Computed values

With MACE-MPA-0 (machine-learned potential), we obtain for the (0 1 0) TaW surface (space group No. 65) (9.3 Å thin film) a surface energy per unit area of 2.8 J m⁻². With PBE+D3(BJ)+SOC, we obtain for Sn6Ge3Si5 (space group Cm) a density of states N(E) averaged over approximately EF ± 0.4 eV of 0.101 states/eV per atom. Calculations on an atomically thin sheet of ordered SnS1.5Se0.5 (space group No. 12) (2-layer) with LDA yield a direction-averaged hole mass mh (harmonic mean) of 0.349 mₑ. Calculations on the (0 1 0) Y2Sc3N5 surface (space group No. 71) (9.3 Å thin film) with PBEsol yield an electron affinity χ of 3.3 eV. With SevenNet-0 (machine-learned potential), we obtain for V_O[0] (site 4 of 4) in TaAsO5 (space group No. 62) (pure-element reservoirs, 28-atom supercell) a defect formation enthalpy ΔHf of 2.0 eV. Calculations on the (1 1 0) CsCl-type CoFe surface (12.1 Å thin film) with PBEsol yield a density of states N(E) averaged over approximately EF ± 0.2 eV of 0.695 states/eV per atom, a spin polarisation in the vicinity of the Fermi level of -52.10 % and a largest local spin magnetic moment μ_spin of 2.881 μB. Calculations on a sheet of MoWS4 (space group C2/m) (1 layer) with MACE-MPA-0+D3(BJ) (machine-learned potential) yield a cleavage energy Ecl of 0.5 J m⁻². With PBE, we obtain for Ge_Sn[0] in SnSi2Ge3 (space group No. 156) (24-site supercell) a density of states N(E) averaged over approximately EF ± 0.4 eV of 0.066 states/eV per atom. Calculations on ScIn3Te4 (space group No. 121) with MACE-MPA-0 (machine-learned potential) yield an average volume per atom of 33 Å^3/atom. Calculations on VTaO4 (space group I41md) with PET-OMat-S (machine-learned potential) yield an average volume per atom of 12 Å^3/atom. With PBE, we obtain for the (1 0 0) ScNi2Si2 surface (space group No. 139) (7.6 Å thin film) an E_vac − EF of 4.4 eV. Calculations on the (0 0 1) surface plane of molybdomenite (lead(II) selenite) (6.4 Å thin film) with PBE yield an electron affinity χ of 2.3 eV. With PBEsol, we obtain for the (1 0 0) PbFCl-type SrFBr surface (8.3 Å thin film) an electron affinity χ of 1.6 eV. With PET-OMat-S+D3(BJ) (machine-learned potential), we obtain for MnBiSbTe4 (space group No. 160) a B0 of 38 GPa. With PBE, we obtain for the (10-11) trigonal tellurium surface (5.3 Å thin film) an E_vac − EF of 5.0 eV. In experiments on Te (hexagonal, P3121), the work function is 4.95 eV. Calculations on Ga_i[0] in CuPt-ordered GaP0.5As0.5 (space group No. 160) (28-site supercell) with PW91 yield a computed widest DOS gap near the Fermi level EF of 0.578 eV and a computed highest occupied to lowest unoccupied eigenvalue gap of 0.000 eV. Experiment gives undoped GaP0.5As0.5 (alloy, F-43m) a band gap of 2.05 eV. Calculations on TaReS4 (space group No. 6) with LDA yield an effective mass of electrons of 0.48 mₑ. Calculations on a sheet of ZrSeTe (space group P3m1) (3 layers) with LDA yield a density of states N(E) averaged over approximately EF ± 0.2 eV of 0.270 states/eV per atom. With PBE, we obtain for NaLaSn2O6 (space group No. 38) an a of 8.257 angstrom, a cell parameter along the b axis of 5.748 angstrom, a c of 5.749 angstrom, a density of 6.028 g/cm³, a ⟨dNN⟩ of 2.197 angstrom and an average distance from Na to its 12 nearest neighbors of 3.018 angstrom. With LDA, we obtain for Sb_Si (site 2 of 3) in ordered Zr0.25Ti0.75Si0.75Ge0.25 (space group No. 6) (doped with 16.7% antimony, biaxially strained by +2.4% in the ordered crystal's own (001) plane) a density of states N(E) averaged over approximately EF ± 0.4 eV of 0.512 states/eV per atom. Calculations on Ga2AlN2P (space group I-4m2) with PBE yield an a of 3.440 angstrom, a c of 14.10 angstrom, a density of 4.486 g/cm³, a ⟨dNN⟩ of 2.037 angstrom and an average distance from N to its 4 nearest neighbors of 1.996 angstrom. With PW91, we obtain for Hg2PBr (space group No. 160) (remark: doubtful: it includes the strain energy of another functional's geometry) an enthalpy of formation of -0.1 eV per atom. With PBE, we obtain for Y2GaSn2As (space group Amm2) an a of 6.168 angstrom, a cell parameter along the b axis of 4.415 angstrom, a c of 10.67 angstrom, a density of 6.402 g/cm³, a ⟨dNN⟩ of 2.978 angstrom and a minimum distance between any two atoms of 2.935 angstrom. Calculations on an atomically thin sheet of TiMoTe4 with PBEsol yield an a of 3.270 angstrom, a cell parameter along the b axis of 6.424 angstrom and a height difference Δz between the highest and lowest atoms of 4.176 angstrom.